DFT results

When cyclo[CCHCHCHCHCH]* + O* → cyclo[CCCHCHCHCH]* + OH* on Rh(100) is calculated with rev-vdW-DF2 (remark: this method missed its lab check), the E_act vs. separately adsorbed reactants is 0.92 eV.

When the reaction Ir(MeCp)(cod)* + O* → Ir(cyclo[CCH2CH2CHCHCH2CH2CH])(MeCp)* + OH* on Ir(211) precovered with 7.7 O per nm² (1.82 nm² cell, cod: 1,5-cyclooctadiene) is calculated with rev-vdW-DF2 (remark: this method missed its lab check on clean surfaces' barriers; an adsorbed state may be short-lived), the E_act vs. separately adsorbed reactants is 1.43 eV.

We ran RPBE//rev-vdW-DF2 on the reaction MoH2Cp2* + H* → MoH2(Cp)* + CpH* on Mo(321) precovered with 10.8 H per nm² (1.67 nm² cell) (remark: an adsorbate's ring lies on the surface, and has nearly left its metal; a lower path, on which other bonds change too, may exist; only an estimate, as no saddle converged) and found that its E_act vs. separately adsorbed reactants is 1.66 eV.